{"formula": "ScSe", "sg": "P-6m2", "case": "S substituting for Se, 1 in 18", "xc": "r²SCAN", "density of electronic states g(E) within roughly 0.4 eV on either side of the Fermi level [states/eV per atom]": 1.004}
{"formula": "BiCaBaBr", "sg": "R-3m", "case": "neutral Ca antisite on the Bi site (CaBi), pure-element reservoirs, 32-atom supercell", "xc": "GGA-PBEsol", "formation energy [eV]": 4.97}
{"formula": "Nb3TiC2N2", "sg": "I4/mmm", "case": "Mo dopant on a Nb site (MoNb) (next to 2 C and 4 N), on 1 of 12 sublattice sites", "xc": "GGA-PBEsol", "substitution energy E_sub [eV]": 1.73}
{"formula": "La2MgCa", "sg": "P4/mmm", "xc": "r²SCAN", "a-axis lattice constant [Å]": 4.054, "length of lattice vector c [Å]": 8.724, "density [g/cm3]": 3.963, "average nearest-neighbor distance [Å]": 3.513, "min. internuclear distance [Å]": 3.414}
{"formula": "Pd12W", "sg": "Im-3", "case": "neutral C in an interstitial position (C_{i}), tungsten-rich, 26 atoms/cell", "xc": "OFR2", "remark": "doubtful: it includes the strain energy of another functional's geometry", "formation energy [eV]": 0.69}
{"formula": "CoFe6Si", "sg": "P4/mmm", "case": "neutral Si vacancy defect (VSi), 32-site supercell", "xc": "r²SCAN", "average outward movement of the atoms coordinating the defect site [Å]": -0.106, "maximum displacement of a host atom from its unrelaxed position [Å]": 0.106}
{"formula": "SnNb2Hf (100)", "sg": "P2_1/m", "case": "8.5-Å-thick slab", "xc": "r²SCAN", "average nearest-neighbor distance [Å]": 2.813, "film thickness t from the outermost nuclear positions [Å]": 6.761, "min. internuclear distance [Å]": 2.688}
{"formula": "Cd5ZnO6", "sg": "P31m", "xc": "r²SCAN", "Debye characteristic temperature from elastic data [K]": 233.0}
{"formula": "ordered Sn0.3Ge0.6Si0.1", "sg": "Cm", "xc": "SOGGA", "density of electronic states g(E) within roughly 0.4 eV on either side of the Fermi level [states/eV per atom]": 0.065}
{"formula": "Cu3Co2Hf3", "sg": "P-62m", "xc": "GGA-PBEsol", "density of electronic states g(E) within roughly 0.4 eV on either side of the Fermi level [states/eV per atom]": 0.749}
{"formula": "Rh6FeNb", "sg": "P4/mmm", "case": "neutral Fe antisite on the Nb site (FeNb), 32-site supercell", "xc": "r²SCAN", "average outward movement of the atoms coordinating the defect site [Å]": -0.020, "maximum displacement of a host atom from its unrelaxed position [Å]": 0.022}
{"formula": "LaRuNiGa2", "sg": "P4/nmm", "case": "(100) surface, 6.5 Å film", "xc": "r²SCAN", "surface energy σ [J/m^2]": 1.39}
{"formula": "BaRbBr3", "sg": "Pmmn", "case": "Cs dopant on a Rb site (CsRb), on 1 of 6 sublattice sites", "xc": "r²SCAN", "substitution energy E_sub [eV]": -0.15}
{"formula": "ZnV4C2S (11-20)", "sg": "P-6m2", "case": "6.0-Å-thick slab", "xc": "r2SCAN+D3(BJ)-ATM", "density of electronic states g(E) within roughly 0.2 eV on either side of the Fermi level [states/eV per atom]": 0.769}
{"formula": "spinel Rh2NiS4", "xc": "HSE", "remark": "doubtful: it includes the strain energy of another functional's geometry", "E_form [eV/atom]": -0.57}
{"formula": "Ga2Pt2CaBa", "sg": "P-3m1", "case": "neutral Ca antisite on the Ga site (CaGa), 24-site supercell", "xc": "r2SCAN+SOC", "density of electronic states g(E) within roughly 0.4 eV on either side of the Fermi level [states/eV per atom]": 0.546}
{"formula": "orthorhombic perovskite OsNaO3 (100)", "case": "5.4-Å-thick slab", "xc": "HSEsol+SOC", "valence band maximum below the vacuum level [eV]": 5.17}
{"formula": "Al8C3N4", "sg": "R-3m", "case": "F dopant on a N site (FN) (site 2 of 2), on 1 of 12 sublattice sites", "xc": "HSE", "substitution energy E_sub [eV]": 0.32}
{"formula": "Ga3AlBAs5", "sg": "Imm2", "case": "(100) surface, 5.8 Å film", "xc": "HSE", "remark": "doubtful: it includes the strain energy of another functional's geometry", "surface energy σ [J/m^2]": 0.76}
{"formula": "PbSnSSe", "sg": "R3m", "case": "neutral S vacancy (next to 6 Pb), 32-atom cell", "xc": "rev-vdW-DF2", "theoretical gap between the highest occupied and lowest unoccupied levels [eV]": 0.000}
{"formula": "Ga2S2Te", "sg": "I4_1md", "case": "vanadium dopant on a Ga site, on 1 of 12 sublattice sites", "xc": "GGA-PBEsol", "a-axis lattice constant [Å]": 7.076, "length of lattice vector c [Å]": 10.11, "doped-site bond distance d_avg, averaged over the 4 nearest neighbours [Å]": 2.358, "per-atom volume change ΔV/V0 [%]": 0.312}
{"formula": "Ga6Se5S", "case": "Te substituting for Se (site 4 of 5) in a sheet, 1 in 15", "xc": "PBEsol+D3(BJ)", "remark": "doubtful", "valence band maximum below the vacuum level [eV]": 5.72}
{"formula": "Zr3TiRh4", "sg": "P4/mmm", "case": "Ta substituting for Zr (12-fold site), 1 in 12", "xc": "SCAN+rVV10", "remark": "doubtful: it includes the strain energy of another functional's geometry", "substitution energy E_sub [eV]": 0.73}
{"formula": "Bi2Ag3K2Fr", "sg": "R-3m", "xc": "HSE", "E_form [eV/atom]": -0.33}
{"formula": "TaHfVC3", "sg": "I4mm", "xc": "HISS+SOC", "density of electronic states g(E) within roughly 0.2 eV on either side of the Fermi level [states/eV per atom]": 0.336}
{"formula": "Hf6MnSn2", "sg": "P-62m", "case": "neutral Hf vacancy (13-fold site), 27-atom cell, from the pure elements", "xc": "r2SCAN+rVV10+SOC", "remark": "doubtful: it includes the strain energy of another functional's geometry", "formation energy [eV]": 2.50}
{"formula": "PtCs3H5", "sg": "P4/mbm", "case": "Li dopant on a Pt site (LiPt), on 1 of 4 sublattice sites", "xc": "r²SCAN", "substitution energy E_sub [eV]": 3.46}
{"formula": "Sr4CrMoO8", "sg": "Cmmm", "xc": "GGA-PBEsol", "remark": "doubtful", "E_form [eV/atom]": -2.65}
{"formula": "Si2SSe3", "sg": "Cm", "case": "Sb substituting for Si, 12.5% Sb", "xc": "HSE06+D3(BJ)", "remark": "doubtful: the k-mesh, or the interpolation on it, may be too coarse", "total spin magnetic moment of the cell [Bohr magnetons]": 0.000, "highest spin moment of any atom [Bohr magnetons]": 0.000}
{"formula": "NaIrS2", "sg": "P-3m1", "case": "(11-20) surface, 5.4 Å film", "xc": "r²SCAN", "surface energy σ [J/m^2]": 1.25}
{"formula": "Au8Ti", "sg": "I4/mmm", "case": "Pd dopant on an Au site (PdAu) (next to 11 Au and 1 Ti), on 1 of 24 sublattice sites", "xc": "LDA", "density of electronic states g(E) within roughly 0.4 eV on either side of the Fermi level [states/eV per atom]": 0.709}
{"formula": "Au2RuZr", "sg": "P4/mmm", "xc": "WC", "remark": "doubtful", "density of electronic states g(E) within roughly 0.4 eV on either side of the Fermi level [states/eV per atom]": 0.244}